Task: estimate the r2SCAN+rVV10 result for Tl2Cr3Te6 (C2/m).
Answer: EFG tensor eigenvalue Vzz for Tl -9.09 ×10²¹ V/m² and EFG asymmetry parameter η at the Tl site 0.19

Task: estimate the r2SCAN meta-GGA result for silver orthovanadate (Ag₃VO₄) (#218).
Answer: convex hull distance ΔE_hull 33 meV per atom, cohesive energy Ec 4.31 eV atom⁻¹ and calculated density 6.41 g/cm³

Task: estimate the r2SCAN meta-GGA result for La₂PdAg₂ (#38).
Answer: hyperbolic window width 0.00 eV and mean imaginary part of the interband dielectric function from 800 to 2500 nm 35

Q: What does r2SCAN+U+rVV10 give for Cs₃CuMn₂Cl₉ (#12)?
A: The magnetization M is 0.00 μB/atom.

Q: What does r2SCAN meta-GGA give for SrYBS₄ (#11)?
A: The bandgap pressure coefficient αP is -26.9 meV/GPa, the calculated volume deformation potential of the band gap aV is 1.47 eV, the calculated direct-gap volume deformation potential aV is 0.56 eV and the hydrostatic bulk modulus is 54.6 GPa.

Task: estimate the r2SCAN meta-GGA result for Mg6VH16 (Fm-3m).
Answer: B0 58 GPa

Task: estimate the r2SCAN meta-GGA result for Sc₅As₃ (#62).
Answer: average volume per atom 19.8 Å^3/atom

Q: What does r2SCAN+rVV10 give for Rb₂Pa₂PuSe₆ (#12)?
A: The calculated energy gap Eg in the insulating spin channel is 3.08 eV.

Task: estimate the r2SCAN meta-GGA result for ScNiRuIn (#216).
Answer: L* (CIELAB colour) 74, redness (a*) 2, CIELAB b* (+ yellow, − blue) -4 and CIELAB chroma 4

Task: estimate the r2SCAN meta-GGA result for MgTaPd6 (P4/mmm).
Answer: G 74.9 GPa, elastic modulus (E) 196 GPa, Poisson ratio 0.31, calculated density 11.5 g/cm³, hydrostatic bulk modulus 173 GPa and universal anisotropy 0.84

Task: estimate the r2SCAN meta-GGA result for CuSn4 (I4/mmm).
Answer: average Bader charge of Cu -0.24 e and average Bader charge of Sn 0.06 e

Q: What does HSE06 hybrid DFT give for ZnInAlO4 (Cmcm)?
A: The calculated smallest valence-to-conduction band separation at the same k-point is 3.51 eV and the calculated band gap with SOC is 3.35 eV.

Q: What does r2SCAN+rVV10 give for C₁₀H₂₂Br₂N₂ (#15)?
A: The splitting of the top two valence bands is 0.00 eV.

Task: estimate the r2SCAN shifted to the HSE06 gap result for K₂BiPaO₆ (#225).
Answer: photon energy hν at the 10 per micron onset of direct absorption 3.71 eV, direct-transition absorption coefficient α(589 nm) 0.00 per μm and ideal solar cell efficiency for a 0.5 μm thick absorber with direct absorption only 1.2 %

Q: What does r2SCAN meta-GGA give for IrPtSn2 (Pmma)?
A: The formation energy from the elements is -0.44 eV atom⁻¹.

Q: What does r2SCAN meta-GGA give for TaV₂Ga₂ (#127)?
A: The average Bader charge of Ta is 0.41 e, the average Bader charge of V is 0.77 e and the average Bader charge of Ga is -0.98 e.